Calculated properties

* alpha-aluminum oxide, C atom occupying an O lattice site (CO), spin-polarized, total moment 1 μB at charge state +1 and 2 μB at charge state 0: HSE (remark: one charge is never the lowest (negative U)) mass-weighted displacement ΔQ between the charge states (+1/0) 3.91 amu^½ Å, largest displacement of an atom between the charge states (+1/0) 0.67 Å
* amorphous SiO2 of ordinary density, built by bond switching, reaction Si-O + HBr → Si-Br + H-O of one molecule with one Si-O bond, at one 1.62 Å bond picked for a low transition state, with the attacked Si bonded to 4 O, and the leaving O to 2 Si at an angle of 122° to the bond: transition-state theory on r²SCAN+rVV10 (remark: not checked against measurements; the glass is a bond-switching model; may be several orders of magnitude too high; rough, as the saddle's unstable mode wasn't resolved; the attacked bond doesn't fully break; no tunnelling or back reaction) log10 of the rate constant in s⁻¹ (once the molecule is beside the bond, 25 °C) 5.0, log10 of the rate per bond in s⁻¹ (in equilibrium with the gas at 1 bar, 25 °C) -5.6
* bare Ge(100) p(2×2) surface with tilted dimers, intact adsorbed HfCp(NMe2)3, adsorption density 0.78 nm⁻²: r²SCAN on r²SCAN+rVV10 geometries (remark: partly dissociated, with a bond stretched by over 18%) shift of the vacuum level by the adsorbate (relative to the adsorbate-free surface) -1.47 eV
* acidic Si–C hydrolysis (cluster: Si(CH3)(OH)2-CH3, model for: low-k SiCOH, etchant: aq. H3O⁺), 3 additional explicit water molecules, 1 M etchant, dissociative pathway: PBE0-D3(BJ)/SMD//B3LYP-D4 (remark: this method missed its lab check; probably too high, as the hydronium must stay beside the bond) Gibbs energy barrier at 25 °C (largest rise from the reactants or any minimum reached first) 153.0 kJ/mol, log10 of the Eyring rate per bond in s⁻¹ (25 °C, 1 mol/L of etchant) -14.0
* o-hafnia (Pca2_1), complex formed by H in an interstitial position and a Ti atom occupying a Hf lattice site (H_i–Ti_Hf), charge +1, C1 symmetry, local vibrational mode: the 2nd highest of 3, a bend or wag of H across its bond to O: r²SCAN isotope shift of the harmonic wavenumber (¹⁸O in place of ¹⁶O at an O 0.98 Å from the defect's H) -2.5 cm-1
* thermal ALD of MoSi2 on Mo/Si-terminated tetragonal MoSi2(110) from Mo(CO)6, then SiH3Cl, doses: 10 Pa for 2 s then 100 Pa for 10 s, with 5 s purges: a mean-field microkinetic model on r²SCAN+rVV10//rev-vdW-DF2 (worse than guessing on published processes) (remark: this model missed its lab check; growth from the precursor alone may be false; the model has no sink for the precursor's carbon, so any that stays limits growth; some by-products' volatility is assumed; self-limited growth, with solid SiC favoured; the precursor alone deposits more if its residues can form a compound; not yet steady; growth that counts as self-limited may still rise with the dose) net Mo growth per cycle (400 °C) 28 atoms/nm², net Si growth per cycle (400 °C) 56 atoms/nm²
* β-Si3N4(0001) surface terminated with 6.0 NH2 and 6.0 NH per nm², band of the antisymmetric N-H stretch of weakly hydrogen-bonded NH2 bonded to Hf and Si (one mode per cell) at the reacting site after the step N-H* + HfBr4 → N-HfBr3* + HBr, in-plane cell area of 1.5 nm²: r²SCAN+rVV10 (remark: such values missed their lab check in r2SCAN+rVV10; the product may have lower forms; rough for a hydrogen-bonded group) anharmonic wavenumber (Morse estimate) 3364 cm-1
* bare Si0.5Ge0.5(001)-2×1, gain peak (mostly the scissor of BH2 bonded to Si) in the infrared difference spectrum (after less before, reacting groups only, field normal to the surface, 20 cm-1 line width) of the step BH3(g) → BH2* + H* (at the two atoms of one dimer (bare Si and bare Si)), in-plane cell area of 2.5 nm²: r²SCAN+rVV10 (remark: not checked against measurements; the product may have lower forms) infrared intensity gained (per cell, as that of one line of the same height) 12 km/mol
* rutile germania, complex formed by H in an interstitial position and a vacant O site (H_i–Vac_O), charge +1, C2v symmetry, atom: the defect's H, with 3 Ge as neighbours: r²SCAN (remark: the H fills the vacancy) on-site force constant (stiffest axis, with all other atoms held) 6.00 eV/Å², on-site force constant (middle axis, with all other atoms held) 3.24 eV/Å², on-site force constant (softest axis, with all other atoms held) 3.15 eV/Å², harmonic zero-point energy with H less that with D 56 meV
* zircon-type hafnium orthosilicate, complex formed by a Ti atom occupying a Hf lattice site and a F atom occupying an O lattice site (TiHf–FO), charge -1, spin 1, about Cs symmetry, nucleus: Hf with 8 O at 2.10 to 2.31 Å, 3.55 Å from the atom with the most spin: PBEsol on HSE06 geometries net spin on the atom (in its Voronoi cell) 0.009 electrons
* tungsten (Im-3m), ordered alloy formed by replacing 1 out of every 16 W atoms with Te, neutral W15Te supercell, space group Pm-3m, uniaxial tension along [100], transverse stresses relaxed: r²SCAN (remark: not checked against measurements; earlier instabilities weren't tested) ideal tensile strength (first peak of the true stress) 24.8 GPa, engineering tensile strain at the peak stress 15 %, change in the ideal tensile strength from the pure host's -23.3 %
* gas-phase reaction TiI4 + NH3 → TiI3(NH2) + HI: PBE0-D3(BJ) (remark: not checked against measurements) reaction entropy at 298 K and 1 bar 32 J/(mol K)
* oxidation of the Ga–As bond in the GaAs cluster model Ga(OH)2(H2O)-AsH2 by Cl2 in aqueous solution, microsolvated by 3 additional H2O, c(etchant) = 1 mol/L, oxidation in multiple steps: B3LYP-D4/C-PCM (remark: this method missed its lab check; rough, as its top isn't a saddle; the metal has fewer neighbors than in many solids, so may react far more easily than its film; the metal may hold too few waters; ωB97M-V's barriers on metals are below measured ones) Gibbs energy rise at 25 °C (between the two points that set ωB97M-V's barrier) -8.3 kJ/mol
* aqueous cleavage of the Si-O bond of Si(OH)3-OAs(OH)2 (a cluster model of arsenic-doped oxide) by two HF, 1 M pre-complexed etchant, +3 explicit H2O, associative route: PBE0-D3(BJ)/SMD//B3LYP-D4 (remark: this method missed its lab check) Gibbs energy barrier at 25 °C (largest rise from the reactants or any minimum reached first) 55.9 kJ/mol, log10 of the Eyring rate per bond in s⁻¹ (25 °C, 1 mol/L of preassociated etchant) 3.0
* amorphous Si2N2O with surface concentrations [NH2] = 1.7 nm⁻², [OH] = 3.4 nm⁻² and [NH] = 3.4 nm⁻², etch step (*NH)(*O)SiF2 + HF(g) + HF(g) → (*NH)SiF3 + *OH + HF(g) (HF breaking the Si-O back bond, with a second HF as the proton's relay; once the site has reacted with 1 HF), the Si whose 1.62 Å bond is severed, initially bonded to F (1.58, 1.60 Å), O (1.62 Å) and N (1.68 Å), simulation cell of 1.18 nm²: r²SCAN+rVV10 (remark: a proton is already shared or passed in the adsorbed state; one patch of a glass that a learned potential made; one site of one small amorphous model; the surface is metastable, as it has a lower form) zero-point correction to the co-adsorption energy of both molecules before reaction 0.21 eV
* a single Ge adatom on Hf(0001): r²SCAN+rVV10 (remark: this method missed its lab check on barriers; the slab's magnetism may be an artefact) hopping diffusion barrier in the easiest direction 0.321 eV
* orthorhombic MgZnO2 (magnesium zinc oxide) (Pmc2_1), Rh atom occupying a Mg lattice site (RhMg), ordered alloy, elemental reference states for all atomic chemical potentials: HSE (remark: a hybrid suits this metal reservoir poorly; not checked against measurements) formation energy with Fermi level in mid gap 5.75 eV, most stable charge with Fermi level in mid gap 0.00 e, formation energy with Fermi level at valence band top (charge +3) 2.58 eV, formation energy with Fermi level at valence band top (charge +2) 3.06 eV, formation energy with Fermi level at valence band top (charge +1) 3.96 eV, formation energy with Fermi level at valence band top (charge 0) 5.75 eV
* clean (10-10)-oriented AlN surface, surface N atom (bonded to 3 Al, and to Si of the adsorbate; 0.2 Å above the adsorbate-free surface's top heavy atom; one of 2 alike) beside reacted Si2Cl6 (split into Cl4Si2 (on Al and N) and 2 × Cl (on Al)), adsorption density 1.08 nm⁻²: r²SCAN+rVV10 (remark: other products may be lower) shortest bond length N-Al 1.95 Å, longest bond length N-Al 1.99 Å, bond length N-Si (to the adsorbate) 1.72 Å
* Sc-doped polar orthorhombic HfO2 (Pca2₁) with Sc on 6.25% of cation sites and charge-compensating vacancies on 1.56% of O sites, biaxially strained (-1%) (001) film, single Hf30Sc2O63 SQS, coherent polarization reversal, O-crossing path through Pbcm (cation planes traversed): r²SCAN (remark: not checked against measurements) switching barrier 174.0 meV per formula unit, energy of the reversed state relative to the start, with the dopants left in place 1.8 meV per formula unit, spontaneous polarization (half the charge switched along c) 67.9 μC/cm²
* HZO (Pc), complex formed by a N atom occupying an O lattice site and a Ga atom occupying a Hf lattice site (NO–GaHf), polar orthorhombic phase, Hf and Zr in alternate (001) planes, charge +3, spin 1/2, on the O site with 1 Hf and 2 Zr at a mean 2.11 Å, about C1 symmetry, nucleus: N with 2 O at 1.30 to 1.35 Å and 1 Ga at 1.93 Å, part of the defect and with the most spin: HSE net p spin on the atom (in its PAW sphere) 0.382 electrons
* pristine anatase TiO2(101), surface O atom (bonded to 2 Ti, and to Al of the adsorbate; 0.1 Å above the adsorbate-free surface's top heavy atom) beside intact adsorbed AlMe3, adsorption density 0.86 nm⁻²: r²SCAN+rVV10 shortest bond length O-Ti 1.87 Å, longest bond length O-Ti 1.96 Å, bond length O-Al (to the adsorbate) 1.82 Å
* gallium(III) nitride, complex formed by Be in an interstitial position and a B atom occupying a Ga lattice site (Be_i–B_Ga), charge +1, spin 1/2, about Cs symmetry, nucleus: Ga with 4 N at 1.93 to 1.95 Å, 4.81 Å from the atom with the most spin, mean of 2 alike: r²SCAN on HSE06 geometries (remark: this charge is never the stable one; the isotropic part lacks core polarization; in a test radical the isotropic part was over 25% off the all-electron value) isotropic ⁶⁹Ga hyperfine coupling a 52.5 MHz, axial ⁶⁹Ga hyperfine coupling b (A∥ = a + 2b) 2.28 MHz
* 4H-silicon carbide, complex formed by a vanadium atom occupying a Si lattice site and a Ga atom occupying a Si lattice site, hk configuration on Si sites, total magnetic moment 1 μ_B for q = -1 and 2 μ_B for q = -2: r²SCAN (remark: the pair isn't bound at some charges; such values missed their lab check) emission width at 0 K (hole capture at charge -2) 0.40 eV
* clean rutile SnO2(110), ordered monolayer of the phosphonic acid C12H27O3P (R-PO(OH)2 → RPO3H* + H*, R = dodecyl, H* on a surface anion), 3.11 molecules per square nanometre, with 2 in the computational cell: rev-vdW-DF2 (remark: this kind of calculation missed its lab check; sensitive to the slab's thickness; such tilts were far too large; a proton has passed between the heads, so the equation gives their average form) mean tilt of the tails from the surface normal 56.5 degrees
* grain boundary diffusion of Co along the Σ5 (310)[001] symmetric tilt grain boundary in fcc Rh: RPBE (remark: the same calculation in r2SCAN missed its lab check) migration barrier of the pair of substitutional Co and a vacancy on Rh sites (along [001]) 0.79 eV, migration barrier of the pair of substitutional Co and a vacancy on Rh sites (along [1-30]) 0.91 eV
* anatase TiO2 with 1 Be for Ti and 1 W for Ti in 16 formula units, lowest arrangement found, stress-free: HSE06 on r²SCAN+rVV10 geometries (remark: the same calculation in r2SCAN+rVV10 missed its lab check; the rutile cell is partly reconstructed; the rutile cell can't hold a distortion that may lower it; these methods wrongly put other TiO2 phases below rutile) energy relative to the rutile phase -49.7 meV per formula unit
* otherwise hydrogen-covered silicon (001)-(2×1) surface with SB steps in the rebonded configuration, reaction BCl3(g) → BCl2* + Cl* (dissociative adsorption) at the two atoms of the upper terrace's last dimer (bare Si and bare Si), A = 4.73 nm² per surface cell: rev-vdW-DF2//r²SCAN+rVV10 (remark: r2SCAN+rVV10 missed its lab check on barriers; a bare dimer is flat rather than buckled in some state; a barrierless path may exist) activation barrier (from the adsorbed state) -0.03 eV, transition-state energy (relative to the separated reactants) -0.32 eV, reverse barrier 1.86 eV, overall barrier (largest rise from any state to a later one) 0.00 eV
* amorphous In-Zn oxide (In:Zn = 1:5), O atom (bonded to 1 In and 3 Zn at 1.95 to 2.13 Å), defect-free, quenched sample 5: r²SCAN with semicore states (remark: such values missed their lab check; a learned potential made the glass) quadrupole coupling C_Q of ¹⁷O -2.46 MHz
* reaction MoCp(CO)2(NO)* + O* → MoCp(CO)(NO)* + CO2* on Mo(110) precovered with 4.6 O per nm², in-plane cell area 1.75 nm²: rev-vdW-DF2 (remark: the barrier may be too high, as the path starts above the reactants' lowest state) Mo-C distance in the transition state (breaking bond) 3.37 Å, C-O distance in the transition state (forming bond) 1.45 Å, magnitude of the transition state's imaginary frequency (rigid slab) 82 cm-1, net Bader charge on the adsorbate in the transition state -2.85 e, zero-point correction to the forward barrier -0.02 eV
* monoclinic zirconium dioxide (P2_1/c), complex formed by a Hf atom occupying a Zr lattice site and a Ge atom occupying a Zr lattice site (HfZr–GeZr), charge -1, spin 1/2, about C1 symmetry, nucleus: O with 1 Ge at 1.84 Å and 2 Zr at 2.10 to 2.18 Å, 1.84 Å from the atom with the most spin: r²SCAN on HSE06 geometries (remark: this charge is never the stable one) quadrupole coupling eQVzz/h of ¹⁷O -4.50 MHz, net spin on the atom (in its Voronoi cell) 0.077 electrons
* (110)-oriented GaSb with a clean surface, etch step (*Sb)2GaF → the surface without it + GaF(g) (GaF leaving; once the site has reacted with 1 HF), surface area of 1.58 nm² per cell: rev-vdW-DF2//r²SCAN+rVV10 (remark: not checked against measurements; it's only for a move to another site) reaction energy (to the adsorbed products, before desorption) 0.21 eV
* amorphous In-Zn-O with In:Zn = 1:3, O atom (bonded to 2 In and 2 Zn; 2.63 Å from the defect) at an O vacancy (charge 0; the missing O was bonded to 1 In and 3 Zn; nearest metals Zn at 1.5 Å, Zn at 1.5 Å, In at 2.1 Å, Zn at 2.5 Å and Zn at 3.0 Å): HSE06 on r²SCAN geometries (remark: such values missed their lab check; a learned potential made the glass; it may ionize in a larger cell) quadrupole coupling C_Q of ¹⁷O 3.93 MHz